Simulation summary

formula; symmetry; method; E_f [eV per atom]
CdZrAg; P6₃/mmc, no. 194; PET-MAD-S 1.6 (machine-learned potential); -0.14